First-principles data

When one HF molecule on free-standing graphene with a divacancy whose 4 rim atoms are replaced by O is calculated with transition-state theory on rev-vdW-DF2 on r²SCAN+rVV10 geometries (remark: not checked against measurements; rough, by a factor of ten or more; no tunnelling), the log10(k/s⁻¹) for crossing the permeation barrier, per pore, from the gas at 1 bar and 25 °C is -48.5 and the log10(k/s⁻¹) for crossing the permeation barrier, per pore, from the gas at 1 bar and 400 °C is -18.9.

When a pristine freestanding hexagonal SiO₂ bilayer with one H₂S molecule on it is calculated with transition-state theory on RPBE-D3(0) on r²SCAN+rVV10 geometries (remark: not checked against measurements; rough, by a factor of ten or more; no tunnelling), the log10(k/s⁻¹) for crossing the permeation barrier, per pore, from the gas at 1 bar and 25 °C is -36.2 and the log10(k/s⁻¹) for crossing the permeation barrier, per pore, from the gas at 1 bar and 400 °C is -13.7.

When a single He atom on pristine freestanding graphene is calculated with transition-state theory on rev-vdW-DF2 on r²SCAN+rVV10 geometries (remark: not checked against measurements; rough, by a factor of ten or more; no tunnelling), the log10(k/s⁻¹) for crossing the permeation barrier, per pore, from the gas at 1 bar and 25 °C is -170.2 and the log10(k/s⁻¹) for crossing the permeation barrier, per pore, from the gas at 1 bar and 400 °C is -71.8.

When a single Br atom on a freestanding h-BN monolayer with one N vacancy (the relaxed defect's two sides differ, and one is called the upper) is calculated with transition-state theory on r²SCAN+rVV10 (remark: not checked against measurements; the atom probably desorbs more easily than it passes; assumes that the spin changes freely; rough, by a factor of ten or more; no tunnelling), the log10 of the rate of crossing the barrier through the sheet in s⁻¹ (from where it lands from above, 25 °C) is -99.1, the log10 of the prefactor for crossing the barrier through the sheet in s⁻¹ (from where it lands from above, 25 °C) is 11.5, the log10 of the rate of crossing the barrier through the sheet in s⁻¹ (from where it lands from above, 400 °C) is -37.4 and the log10 of the prefactor for crossing the barrier through the sheet in s⁻¹ (from where it lands from above, 400 °C) is 11.5.

We ran transition-state theory on HSE06-D3(BJ) on r²SCAN+rVV10 geometries on a single Se atom on a freestanding h-BN monolayer with one N vacancy (the relaxed defect's two sides differ, and one is called the upper) (remark: not checked against measurements; only between two bound sites, not for getting free; leaving the opening costs more; rough, by a factor of ten or more; no tunnelling) and found that its log10 of the rate of crossing the barrier through the sheet in s⁻¹ (from where it lands from above, 25 °C) is -43.0 and its log10 of the rate of crossing the barrier through the sheet in s⁻¹ (from where it lands from above, 400 °C) is -12.2.

When one NH₃ molecule on suspended single-layer h-BN with a tetravacancy (one N plus its three neighbors) whose 6 edge atoms are substituted with O is calculated with transition-state theory on r²SCAN+rVV10 (remark: not checked against measurements; rough, by a factor of ten or more; no tunnelling), the log10(k/s⁻¹) for crossing the permeation barrier, per pore, from the gas at 1 bar and 25 °C is -13.1, the per-pore permeation prefactor as log₁₀(A/s⁻¹), from the free gas at 25 °C and 1 bar is 2.3, the log10(k/s⁻¹) for crossing the permeation barrier, per pore, from the gas at 1 bar and 400 °C is -3.3 and the per-pore permeation prefactor as log₁₀(A/s⁻¹), from the free gas at 400 °C and 1 bar is 3.6.

We ran transition-state theory on rev-vdW-DF2 on r²SCAN+rVV10 geometries on one Kr atom on free-standing monolayer h-BN with a four-atom hole (one N and its three neighbours) whose 6 rim atoms are replaced by O (remark: not checked against measurements; rough, by a factor of ten or more; no tunnelling) and found that its log10(k/s⁻¹) for crossing the permeation barrier, per pore, from the gas at 1 bar and 25 °C is -28.8 and its log10(k/s⁻¹) for crossing the permeation barrier, per pore, from the gas at 1 bar and 400 °C is -9.6.

When one Br atom on suspended graphene with a hexagonal hexavacancy whose 6 edge carbons are substituted with O is calculated with transition-state theory on r²SCAN+rVV10 (remark: not checked against measurements; the atom probably desorbs more easily than it passes; rough, by a factor of ten or more; no tunnelling), the log10 of the rate constant in s⁻¹ for crossing the barrier through the sheet from the landing site at 25 °C is -10.7, the log10 of the prefactor for crossing the barrier through the sheet in s⁻¹ (from where it lands, 25 °C) is 11.6, the log10 of the rate constant in s⁻¹ for crossing the barrier through the sheet from the landing site at 400 °C is 1.7 and the log10 of the prefactor for crossing the barrier through the sheet in s⁻¹ (from where it lands, 400 °C) is 11.6.

When an isolated Ar atom on free-standing pristine single-layer 1H-WS₂ is calculated with transition-state theory on HSE06-D3(BJ) on r²SCAN+rVV10 geometries (remark: not checked against measurements; rough, by a factor of ten or more; no tunnelling), the log10(k/s⁻¹) for crossing the permeation barrier, per pore, from the gas at 1 bar and 25 °C is -241.6 and the log10(k/s⁻¹) for crossing the permeation barrier, per pore, from the gas at 1 bar and 400 °C is -104.0.

When one Ar atom on free-standing monolayer h-BN with a single N vacancy (the relaxed defect's two sides differ, and one is called the upper) is calculated with transition-state theory on rev-vdW-DF2 on r²SCAN+rVV10 geometries (remark: not checked against measurements; rough, by a factor of ten or more; no tunnelling), the log10(k/s⁻¹) for crossing the permeation barrier, per pore, from the gas at 1 bar and 25 °C is -140.9 and the log10(k/s⁻¹) for crossing the permeation barrier, per pore, from the gas at 1 bar and 400 °C is -59.2.

We ran transition-state theory on rev-vdW-DF2 on r²SCAN+rVV10 geometries on P/h-BN (one atom on a pristine free-standing monolayer) (remark: not checked against measurements; bonds of the sheet break open; the guest pulls one of the sheet's atoms from its place; the atom probably desorbs more easily than it passes; assumes that the spin changes freely; rough, by a factor of ten or more; no tunnelling) and found that its log10 of the rate constant in s⁻¹ for crossing the barrier through the sheet from the landing site at 25 °C is -85.6 and its log10 of the rate constant in s⁻¹ for crossing the barrier through the sheet from the landing site at 400 °C is -32.3.

We ran transition-state theory on RPBE-D3(0) on r²SCAN+rVV10 geometries on one Kr atom on free-standing graphene with a six-atom hole (one ring) whose 6 rim atoms each carry one H (remark: not checked against measurements; rough, by a factor of ten or more; no tunnelling) and found that its log10(k/s⁻¹) for crossing the permeation barrier, per pore, from the gas at 1 bar and 25 °C is -40.8 and its log10(k/s⁻¹) for crossing the permeation barrier, per pore, from the gas at 1 bar and 400 °C is -14.9.

We ran transition-state theory on rev-vdW-DF2 on r²SCAN+rVV10 geometries on one F atom on free-standing monolayer 1H-MoS2 with O in place of one S of the upper face (remark: not checked against measurements; the atom probably desorbs more easily than it passes; rough, by a factor of ten or more; no tunnelling) and found that its log10 of the rate of crossing the barrier through the sheet in s⁻¹ (from where it lands from above, 25 °C) is -39.3 and its log10 of the rate of crossing the barrier through the sheet in s⁻¹ (from where it lands from above, 400 °C) is -10.7.

When a single chlorine atom on a suspended graphene membrane with one carbon atom missing is calculated with transition-state theory on RPBE-D3(0) on r²SCAN+rVV10 geometries (remark: not checked against measurements; the atom probably desorbs more easily than it passes; rough, by a factor of ten or more; no tunnelling), the log10 of the rate constant in s⁻¹ for crossing the barrier through the sheet from the landing site at 25 °C is -66.0 and the log10 of the rate constant in s⁻¹ for crossing the barrier through the sheet from the landing site at 400 °C is -22.4.

When one Ne atom on free-standing monolayer 1H-WSe2 with two Se vacancies, one in each face and as close as they can be is calculated with transition-state theory on HSE06-D3(BJ) on r²SCAN+rVV10 geometries (remark: not checked against measurements; bonds of the sheet break open; new bonds form within the sheet; rough, by a factor of ten or more; no tunnelling), the log10(k/s⁻¹) for crossing the permeation barrier, per pore, from the gas at 1 bar and 25 °C is -73.1 and the log10(k/s⁻¹) for crossing the permeation barrier, per pore, from the gas at 1 bar and 400 °C is -28.7.

We ran transition-state theory on r²SCAN+rVV10 on an isolated He atom on free-standing pristine single-layer 1H-MoS₂ (remark: not checked against measurements; rough, by a factor of ten or more; no tunnelling) and found that its log10(k/s⁻¹) for crossing the permeation barrier, per pore, from the gas at 1 bar and 25 °C is -84.4, its per-pore permeation prefactor as log₁₀(A/s⁻¹), from the free gas at 25 °C and 1 bar is 5.7, its log10(k/s⁻¹) for crossing the permeation barrier, per pore, from the gas at 1 bar and 400 °C is -33.7 and its per-pore permeation prefactor as log₁₀(A/s⁻¹), from the free gas at 400 °C and 1 bar is 6.2.

When a single He atom on a freestanding h-BN monolayer with one B vacancy is calculated with transition-state theory on HSE06-D3(BJ) on r²SCAN+rVV10 geometries (remark: not checked against measurements; rough, by a factor of ten or more; no tunnelling), the log10(k/s⁻¹) for crossing the permeation barrier, per pore, from the gas at 1 bar and 25 °C is -24.1 and the log10(k/s⁻¹) for crossing the permeation barrier, per pore, from the gas at 1 bar and 400 °C is -6.9.

We ran transition-state theory on r²SCAN+rVV10 on a single C atom on free-standing single-layer 1H-WS₂ with a monovacancy in the upper S plane (remark: not checked against measurements; bonds of the sheet break open; only between two bound sites, not for getting free; rough, by a factor of ten or more; no tunnelling) and found that its log10 of the rate of crossing the barrier through the sheet in s⁻¹ (from where it lands from above, 25 °C) is -74.8, its log10 of the prefactor for crossing the barrier through the sheet in s⁻¹ (from where it lands from above, 25 °C) is 13.1, its log10 of the rate of crossing the barrier through the sheet in s⁻¹ (from where it lands from above, 400 °C) is -25.8 and its log10 of the prefactor for crossing the barrier through the sheet in s⁻¹ (from where it lands from above, 400 °C) is 13.1.

We ran transition-state theory on r²SCAN+rVV10 on one H atom on free-standing pristine graphene (remark: not checked against measurements; the atom probably desorbs more easily than it passes; rough, by a factor of ten or more; no tunnelling) and found that its log10 of the rate constant in s⁻¹ for crossing the barrier through the sheet from the landing site at 25 °C is -56.5, its log10 of the prefactor for crossing the barrier through the sheet in s⁻¹ (from where it lands, 25 °C) is 14.8, its log10 of the rate constant in s⁻¹ for crossing the barrier through the sheet from the landing site at 400 °C is -17.6 and its log10 of the prefactor for crossing the barrier through the sheet in s⁻¹ (from where it lands, 400 °C) is 14.0.

When one Ar atom on suspended graphene with a hexagonal hexavacancy whose 6 edge carbons are substituted with N is calculated with transition-state theory on HSE06-D3(BJ) on r²SCAN+rVV10 geometries (remark: not checked against measurements; rough, by a factor of ten or more; no tunnelling), the log10(k/s⁻¹) for crossing the permeation barrier, per pore, from the gas at 1 bar and 25 °C is -5.5 and the log10(k/s⁻¹) for crossing the permeation barrier, per pore, from the gas at 1 bar and 400 °C is 1.0.

When a single Br atom on free-standing single-layer 1H-WS₂ with a monovacancy in the upper S plane is calculated with transition-state theory on RPBE-D3(0) on r²SCAN+rVV10 geometries (remark: not checked against measurements; bonds of the sheet break open; the atom probably desorbs more easily than it passes; rough, by a factor of ten or more; no tunnelling), the log10 of the rate of crossing the barrier through the sheet in s⁻¹ (from where it lands from above, 25 °C) is -131.5 and the log10 of the rate of crossing the barrier through the sheet in s⁻¹ (from where it lands from above, 400 °C) is -51.4.

When one B atom on free-standing pristine hexagonal bilayer SiO2 is calculated with transition-state theory on r²SCAN+rVV10 (remark: not checked against measurements; rough, by a factor of ten or more; no tunnelling), the log10 of the rate constant in s⁻¹ for crossing the barrier through the sheet from the landing site at 25 °C is 9.0, the log10 of the prefactor for crossing the barrier through the sheet in s⁻¹ (from where it lands, 25 °C) is 12.4, the log10 of the rate constant in s⁻¹ for crossing the barrier through the sheet from the landing site at 400 °C is 10.9 and the log10 of the prefactor for crossing the barrier through the sheet in s⁻¹ (from where it lands, 400 °C) is 12.4.

We ran transition-state theory on RPBE-D3(0) on r²SCAN+rVV10 geometries on one Xe atom on free-standing monolayer h-BN with a four-atom hole (one N and its three neighbours) whose 6 rim atoms are replaced by O (remark: not checked against measurements; rough, by a factor of ten or more; no tunnelling) and found that its log10(k/s⁻¹) for crossing the permeation barrier, per pore, from the gas at 1 bar and 25 °C is -51.4 and its log10(k/s⁻¹) for crossing the permeation barrier, per pore, from the gas at 1 bar and 400 °C is -19.6.

We ran transition-state theory on RPBE-D3(0) on r²SCAN+rVV10 geometries on an isolated F atom on free-standing pristine single-layer 1H-WS₂ (remark: not checked against measurements; the atom probably desorbs more easily than it passes; rough, by a factor of ten or more; no tunnelling) and found that its log10 of the rate constant in s⁻¹ for crossing the barrier through the sheet from the landing site at 25 °C is -54.9 and its log10 of the rate constant in s⁻¹ for crossing the barrier through the sheet from the landing site at 400 °C is -17.9.

When one He atom on free-standing pristine monolayer 1T-PtSe2 is calculated with transition-state theory on HSE06-D3(BJ) on r²SCAN+rVV10 geometries (remark: not checked against measurements; bonds of the sheet break open; rough, by a factor of ten or more; no tunnelling), the log10(k/s⁻¹) for crossing the permeation barrier, per pore, from the gas at 1 bar and 25 °C is -68.1 and the log10(k/s⁻¹) for crossing the permeation barrier, per pore, from the gas at 1 bar and 400 °C is -26.4.

When one H2O molecule on free-standing pristine monolayer InSe is calculated with transition-state theory on HSE06-D3(BJ) on r²SCAN+rVV10 geometries (remark: not checked against measurements; bonds of the sheet break open; rough, by a factor of ten or more; no tunnelling), the log10(k/s⁻¹) for crossing the permeation barrier, per pore, from the gas at 1 bar and 25 °C is -24.9 and the log10(k/s⁻¹) for crossing the permeation barrier, per pore, from the gas at 1 bar and 400 °C is -8.6.

When one Ne atom on pristine 2D SiO₂ (freestanding hexagonal bilayer) is calculated with transition-state theory on r²SCAN+rVV10 (remark: not checked against measurements; rough, by a factor of ten or more; no tunnelling), the log10(k/s⁻¹) for crossing the permeation barrier, per pore, from the gas at 1 bar and 25 °C is 4.4, the per-pore permeation prefactor as log₁₀(A/s⁻¹), from the free gas at 25 °C and 1 bar is 6.2, the log10(k/s⁻¹) for crossing the permeation barrier, per pore, from the gas at 1 bar and 400 °C is 5.6 and the per-pore permeation prefactor as log₁₀(A/s⁻¹), from the free gas at 400 °C and 1 bar is 6.4.

We ran transition-state theory on rev-vdW-DF2 on r²SCAN+rVV10 geometries on one Ne atom on free-standing monolayer 1H-WS2 with two S vacancies, one in each face and as close as they can be (remark: not checked against measurements; bonds of the sheet break open; new bonds form within the sheet; rough, by a factor of ten or more; no tunnelling) and found that its log10(k/s⁻¹) for crossing the permeation barrier, per pore, from the gas at 1 bar and 25 °C is -108.3 and its log10(k/s⁻¹) for crossing the permeation barrier, per pore, from the gas at 1 bar and 400 °C is -44.4.

When one Ne atom on free-standing monolayer 1H-MoS2 with O in place of one S of the upper face is calculated with transition-state theory on rev-vdW-DF2 on r²SCAN+rVV10 geometries (remark: not checked against measurements; bonds of the sheet break open; new bonds form within the sheet; assumes that the spin changes freely; rough, by a factor of ten or more; no tunnelling), the log10(k/s⁻¹) for crossing the permeation barrier, per pore, from the gas at 1 bar and 25 °C is -136.7 and the log10(k/s⁻¹) for crossing the permeation barrier, per pore, from the gas at 1 bar and 400 °C is -57.0.

We ran transition-state theory on r²SCAN+rVV10 on F/h-BN (one atom on a pristine free-standing monolayer) (remark: not checked against measurements; bonds of the sheet break open; the atom probably desorbs more easily than it passes; rough, by a factor of ten or more; no tunnelling) and found that its log10 of the rate constant in s⁻¹ for crossing the barrier through the sheet from the landing site at 25 °C is -77.8, its log10 of the prefactor for crossing the barrier through the sheet in s⁻¹ (from where it lands, 25 °C) is 12.1, its log10 of the rate constant in s⁻¹ for crossing the barrier through the sheet from the landing site at 400 °C is -27.5 and its log10 of the prefactor for crossing the barrier through the sheet in s⁻¹ (from where it lands, 400 °C) is 12.3.

When one Ar atom on free-standing pristine monolayer 1H-MoS2 is calculated with transition-state theory on rev-vdW-DF2 on r²SCAN+rVV10 geometries (remark: not checked against measurements; rough, by a factor of ten or more; no tunnelling), the log10(k/s⁻¹) for crossing the permeation barrier, per pore, from the gas at 1 bar and 25 °C is -210.3 and the log10(k/s⁻¹) for crossing the permeation barrier, per pore, from the gas at 1 bar and 400 °C is -90.1.

When one Ne atom on free-standing monolayer h-BN with a four-atom hole (one N and its three neighbours) whose 6 rim atoms are replaced by O is calculated with transition-state theory on r²SCAN+rVV10 (remark: not checked against measurements; rough, by a factor of ten or more; no tunnelling), the log10(k/s⁻¹) for crossing the permeation barrier, per pore, from the gas at 1 bar and 25 °C is 3.7, the per-pore permeation prefactor as log₁₀(A/s⁻¹), from the free gas at 25 °C and 1 bar is 6.2, the log10(k/s⁻¹) for crossing the permeation barrier, per pore, from the gas at 1 bar and 400 °C is 5.3 and the per-pore permeation prefactor as log₁₀(A/s⁻¹), from the free gas at 400 °C and 1 bar is 6.4.